Compound, Space group, Case, Method, Remark, Result
ferroelectric orthorhombic hafnium oxide, -, "Y–N complex (Y(Hf)–N(O)), charge +2, at a 3-fold site of O, C1 symmetry, atom: the defect's N, with 2 O and 2 Hf as neighbours", r2SCAN meta-GGA, -, "ω_E (stiffest axis, all other atoms clamped) 811 cm⁻¹; middle principal Einstein frequency of the atom with the rest of the lattice held fixed 581 cm⁻¹; lowest principal Einstein frequency of the atom with the rest of the lattice held fixed 541 cm⁻¹"
β-silicon nitride, -, "Mg–Ge complex (Mg(Si)–Ge(Si)), charge -1, Cs symmetry, atom: the defect's Mg, with 4 N as neighbours", r2SCAN meta-GGA, -, "ω_E (stiffest axis, all other atoms clamped) 518 cm⁻¹; middle principal Einstein frequency of the atom with the rest of the lattice held fixed 473 cm⁻¹; lowest principal Einstein frequency of the atom with the rest of the lattice held fixed 380 cm⁻¹"
2H-tungsten diselenide, -, "vacancy–P complex (V(Se)–P(Se)), 2H polytype, at the measured lattice, charge -1, C1 symmetry, atom: the defect's P, with 3 W as neighbours", r2SCAN meta-GGA, -, "ω_E (stiffest axis, all other atoms clamped) 360 cm⁻¹; middle principal Einstein frequency of the atom with the rest of the lattice held fixed 337 cm⁻¹; lowest principal Einstein frequency of the atom with the rest of the lattice held fixed 302 cm⁻¹"
wurtzite AlN, P63mc, "B on Al's site next to Y on Al's site, charge 0, Cs symmetry, atom: the defect's B, with 3 N as neighbours", r2SCAN meta-GGA, -, "ω_E (stiffest axis, all other atoms clamped) 900 cm⁻¹; middle principal Einstein frequency of the atom with the rest of the lattice held fixed 789 cm⁻¹; lowest principal Einstein frequency of the atom with the rest of the lattice held fixed 564 cm⁻¹"
sinoite (disilicon dinitride oxide), -, "vacancy–Al complex (V(N)–Al(Si)), charge 0, C1 symmetry, atom: the defect's Al, with 1 O and 2 N as neighbours", HSE06 at r²SCAN's lattice, -, "ω_E (stiffest axis, all other atoms clamped) 656 cm⁻¹"
4H-silicon carbide, -, "O–Sc complex (Oᵢ–Sc(Si)), 4H polytype, charge -3, Cs symmetry, atom: the defect's O, with 3 Si and 1 Sc as neighbours", HSE06 at r²SCAN's lattice, -, "ω_E (stiffest axis, all other atoms clamped) 671 cm⁻¹"
rhombohedral lanthanum aluminate, -, "Si–N complex (Si(Al)–N(O)), charge 0, C1 symmetry, atom: the defect's N, with 1 Si, 1 Al and 4 La as neighbours", r2SCAN meta-GGA, -, "ω_E (stiffest axis, all other atoms clamped) 784 cm⁻¹; middle principal Einstein frequency of the atom with the rest of the lattice held fixed 458 cm⁻¹; lowest principal Einstein frequency of the atom with the rest of the lattice held fixed 442 cm⁻¹"
2H-MoS2, P63/mmc, "N on S's site, 2H polytype, at the measured lattice, charge -1, C3v symmetry, atom: the defect's N, with 3 Mo as neighbours", r2SCAN meta-GGA, -, "ω_E (stiffest axis, all other atoms clamped) 556 cm⁻¹; middle principal Einstein frequency of the atom with the rest of the lattice held fixed 537 cm⁻¹; lowest principal Einstein frequency of the atom with the rest of the lattice held fixed 532 cm⁻¹"
diamond cubic Si, Fd-3m, "S on Si's site next to Te on Si's site, charge +1, nearly C3v symmetry, atom: the defect's S, with 3 Si as neighbours", HSE06 at r²SCAN's lattice, -, "highest local vibrational mode (LVM) frequency with only this atom allowed to move (64-site supercell, single-k-point sampling) 307 cm⁻¹"
wurtzite GaN, P63mc, "O on N's site next to Sn on Ga's site, charge 0, Cs symmetry, atom: the defect's O, with 3 Ga as neighbours", r2SCAN meta-GGA, -, "ω_E (stiffest axis, all other atoms clamped) 575 cm⁻¹; middle principal Einstein frequency of the atom with the rest of the lattice held fixed 560 cm⁻¹; lowest principal Einstein frequency of the atom with the rest of the lattice held fixed 326 cm⁻¹"
hafnium silicate, #141, "Ti–B complex (Ti(Hf)–B(Si)), charge -1, C2v symmetry, atom: the defect's B, with 4 O as neighbours", r2SCAN meta-GGA, -, "ω_E (stiffest axis, all other atoms clamped) 814 cm⁻¹; middle principal Einstein frequency of the atom with the rest of the lattice held fixed 773 cm⁻¹; lowest principal Einstein frequency of the atom with the rest of the lattice held fixed 694 cm⁻¹"
zinc-blende GaP, F-43m, "Si on Ga's site next to Si on Ga's site, charge +1, C2v symmetry, atom: one of the defect's two Si, with 4 P as neighbours", r2SCAN meta-GGA, a nearby empty level may soften the modes too much, "ω_E (stiffest axis, all other atoms clamped) 358 cm⁻¹; middle principal Einstein frequency of the atom with the rest of the lattice held fixed 350 cm⁻¹; lowest principal Einstein frequency of the atom with the rest of the lattice held fixed 302 cm⁻¹"
zinc-blende ZnS, F-43m, "Al on Zn's site next to Na on Zn's site, charge 0, Cs symmetry, atom: the defect's Al, with 4 S as neighbours", r2SCAN meta-GGA, "the defect has a further local mode, which wasn't calculated", "ω_E (stiffest axis, all other atoms clamped) 381 cm⁻¹; middle principal Einstein frequency of the atom with the rest of the lattice held fixed 352 cm⁻¹; lowest principal Einstein frequency of the atom with the rest of the lattice held fixed 344 cm⁻¹"
zinc-blende InP, F-43m, "Si on In's site next to interstitial H, charge 0, C3v symmetry, atom: the defect's H, with 1 Si as neighbours", r2SCAN meta-GGA, -, "ω_E (stiffest axis, all other atoms clamped) 1887 cm⁻¹; middle principal Einstein frequency of the atom with the rest of the lattice held fixed 891 cm⁻¹; lowest principal Einstein frequency of the atom with the rest of the lattice held fixed 891 cm⁻¹"
zinc-blende gallium arsenide, -, "Cu–B complex (Cu(Ga)–B(Ga)), charge -1, Cs symmetry, atom: the defect's B, with 4 As as neighbours", r2SCAN meta-GGA, a nearby empty level may soften the modes too much, "ω_E (stiffest axis, all other atoms clamped) 501 cm⁻¹; middle principal Einstein frequency of the atom with the rest of the lattice held fixed 466 cm⁻¹; lowest principal Einstein frequency of the atom with the rest of the lattice held fixed 460 cm⁻¹"
germanium-I, -, "P–Al complex (P(Ge)–Al(Ge)), at the measured lattice, charge 0, C3v symmetry, atom: the defect's Al, with 1 P and 3 Ge as neighbours", r2SCAN meta-GGA, -, "ω_E (stiffest axis, all other atoms clamped) 334 cm⁻¹; middle principal Einstein frequency of the atom with the rest of the lattice held fixed 334 cm⁻¹; lowest principal Einstein frequency of the atom with the rest of the lattice held fixed 313 cm⁻¹"
h-boron nitride, -, "Si–C complex (Si(B)–C(B)), at the measured lattice, charge +1, C1 symmetry, atom: the defect's C, with 3 N as neighbours", RPBE, -, "ω_E (stiffest axis, all other atoms clamped) 1242 cm⁻¹"
cubic diamond (carbon), -, "nitrogen–vacancy centre (V(C)–N(C)), charge -1, C3v symmetry, atom: the defect's N, with 3 C as neighbours", HSE06 at r²SCAN's lattice, -, "ω_E (stiffest axis, all other atoms clamped) 962 cm⁻¹"
bixbyite scandium oxide, -, "vacancy–Al complex (V(O)–Al(Sc)), charge +2, C1 symmetry, atom: the defect's Al, with 5 O as neighbours", RPBE at r²SCAN's lattice, the structure may be metastable in r2SCAN, "ω_E (stiffest axis, all other atoms clamped) 453 cm⁻¹"
rock-salt magnesium oxide, -, "H–Ti complex (Hᵢ–Ti(Mg)), charge +1, C3v symmetry, atom: the defect's H, with 1 Ti, 3 Mg and 3 O as neighbours", r2SCAN meta-GGA, -, "ω_E (stiffest axis, all other atoms clamped) 2104 cm⁻¹; middle principal Einstein frequency of the atom with the rest of the lattice held fixed 1455 cm⁻¹; lowest principal Einstein frequency of the atom with the rest of the lattice held fixed 1453 cm⁻¹"
wurtzite ZnO, P63mc, "interstitial Li, charge +1, C3v symmetry, atom: the defect's Li, with 3 O and 6 Zn as neighbours", r2SCAN meta-GGA, -, "ω_E (stiffest axis, all other atoms clamped) 501 cm⁻¹; middle principal Einstein frequency of the atom with the rest of the lattice held fixed 491 cm⁻¹; lowest principal Einstein frequency of the atom with the rest of the lattice held fixed 397 cm⁻¹"
monoclinic zirconia, -, "N–Ga complex (N(O)–Ga(Zr)), charge +4, at a 3-fold site of O, C1 symmetry, atom: the defect's N, with 2 O and 1 Ga as neighbours", r2SCAN meta-GGA, the structure may be metastable in r2SCAN, "ω_E (stiffest axis, all other atoms clamped) 1151 cm⁻¹; middle principal Einstein frequency of the atom with the rest of the lattice held fixed 1073 cm⁻¹; lowest principal Einstein frequency of the atom with the rest of the lattice held fixed 397 cm⁻¹"